Calculated properties

Formula	Symmetry	Case	Method	Remark	Result
YIn$_{3}$As$_{2}$Br$_{6}$	No. 69	-	DFT (PBEsol)	-	D(E) averaged from about 0.4 eV below to about 0.4 eV above E$_{F}$ 0.454 states/eV per atom
TaNbC$_{2}$	No. 187	-	r2SCAN meta-GGA	doubtful: the k-mesh, or the interpolation on it, may be too coarse	D(E) averaged from about 0.4 eV below to about 0.4 eV above E$_{F}$ 0.364 states/eV per atom
MgSn$_{2}$ZnO$_{4}$	No. 65	-	WC	-	D(E) averaged from about 0.4 eV below to about 0.4 eV above E$_{F}$ 0.138 states/eV per atom
Ag$_{5}$CuSn$_{2}$	No. 25	neutral Ag vacancy defect (site 1 of 3), 32-atom simulation cell	DFT (PBEsol)	-	D(E) averaged from about 0.4 eV below to about 0.4 eV above E$_{F}$ 0.282 states/eV per atom
TaNbC	No. 156	-	PW91	-	D(E) averaged from about 0.4 eV below to about 0.4 eV above E$_{F}$ 0.378 states/eV per atom
LiSc$_{2}$Ga$_{2}$	No. 127	Y atom occupying a Sc lattice site, 1 in every 12 substituted	DFT (PBE)	-	D(E) averaged from about 0.4 eV below to about 0.4 eV above E$_{F}$ 0.749 states/eV per atom
AlB2-type hafnium diboride	-	-	rev-vdW-DF2	-	D(E) averaged from about 0.4 eV below to about 0.4 eV above E$_{F}$ 0.090 states/eV per atom
Ta$_{3}$WMo$_{2}$	No. 38	Ag atom occupying a Mo lattice site (14-fold site), 12.5% Ag doping	r2SCAN meta-GGA	-	D(E) averaged from about 0.4 eV below to about 0.4 eV above E$_{F}$ 0.732 states/eV per atom
Si2CGe	P3m1	neutral Ge vacancy, under +2% of biaxial strain in the (0001) plane (on the ordered crystal's own axes), 36-atom cell	rVV10	-	D(E) averaged from about 0.4 eV below to about 0.4 eV above E$_{F}$ 0.213 states/eV per atom
SnGe3	Fmm2	As substituting for Sn, 1 in 8	DFT (PBEsol)	doubtful	D(E) averaged from about 0.4 eV below to about 0.4 eV above E$_{F}$ 0.159 states/eV per atom
CoNi$_{2}$S$_{4}$	No. 70	Al atom occupying a Co lattice site, 1 in every 4 substituted	r2SCAN meta-GGA	-	D(E) averaged from about 0.4 eV below to about 0.4 eV above E$_{F}$ 0.527 states/eV per atom
Mo$_{3}$Ag	No. 10	neutral interstitial N, 24-atom simulation cell	DFT (PBEsol)	-	D(E) averaged from about 0.4 eV below to about 0.4 eV above E$_{F}$ 0.693 states/eV per atom
Co9S8	I4/mmm	Zn substituting for Co (7-fold site), 1 in 18	r2SCAN meta-GGA	-	D(E) averaged from about 0.4 eV below to about 0.4 eV above E$_{F}$ 0.495 states/eV per atom
Be2GaTi3	P-3m1	neutral Ga-on-Be antisite, 36-atom cell	r2SCAN meta-GGA	-	D(E) averaged from about 0.4 eV below to about 0.4 eV above E$_{F}$ 0.661 states/eV per atom
TaNbRu6	P4/mmm	neutral Ru vacancy (next to 4 Nb and 8 Ru), 32-atom cell	MS2	-	D(E) averaged from about 0.4 eV below to about 0.4 eV above E$_{F}$ 1.043 states/eV per atom
TiTaNb2N4	P3m1	-	DFT (PBEsol)	-	D(E) averaged from about 0.4 eV below to about 0.4 eV above E$_{F}$ 0.380 states/eV per atom
In$_{5}$As$_{2}$Sb$_{3}$	No. 160	Mg atom occupying an In lattice site (site 2 of 5), 20% Mg doping	r2SCAN meta-GGA	doubtful	D(E) averaged from about 0.4 eV below to about 0.4 eV above E$_{F}$ 0.309 states/eV per atom
Pt	Fm-3m	Ag substituting for Pt, 1 in 27	AM05	-	D(E) averaged from about 0.4 eV below to about 0.4 eV above E$_{F}$ 1.492 states/eV per atom
Hf$_{3}$TaW$_{2}$N$_{6}$	No. 174	-	r2SCAN meta-GGA	-	D(E) averaged from about 0.4 eV below to about 0.4 eV above E$_{F}$ 0.165 states/eV per atom
VWN2	Imm2	neutral W vacancy, 32-atom cell	optB86b-vdW	-	D(E) averaged from about 0.4 eV below to about 0.4 eV above E$_{F}$ 0.317 states/eV per atom
CuGaTe$_{2}$ (copper gallium telluride)	No. 160	-	DFT (PBEsol)	-	D(E) averaged from about 0.4 eV below to about 0.4 eV above E$_{F}$ 0.204 states/eV per atom
fcc La	Fm-3m	neutral O interstitial, 36-atom cell	r2SCAN meta-GGA	-	D(E) averaged from about 0.4 eV below to about 0.4 eV above E$_{F}$ 1.519 states/eV per atom
CoCdAs	No. 129	neutral native As interstitial, 24-atom simulation cell	DFT (PBEsol)	-	D(E) averaged from about 0.4 eV below to about 0.4 eV above E$_{F}$ 0.589 states/eV per atom; spin polarization near the Fermi level -4.26 %; net magnetic moment of the simulation cell (spin only) 1.364 Bohr magnetons; highest spin magnetic moment among all atomic sites 0.209 Bohr magnetons
L10 MnGa	-	at a (001) biaxial strain of +1.5%	DFT (PBE)	-	D(E) averaged from about 0.4 eV below to about 0.4 eV above E$_{F}$ 0.519 states/eV per atom; spin polarization near the Fermi level -33.97 %; highest spin magnetic moment among all atomic sites 2.460 Bohr magnetons